Simulation summary

We ran r²SCAN on orthorhombic HfPd4ScSi2 (No. 38) and found that its bulk modulus is 169 GPa. When Ba5InI4 (I4/m) is calculated with r2SCAN+rVV10, the DOS at EF with SOC is 0.33 per eV per atom.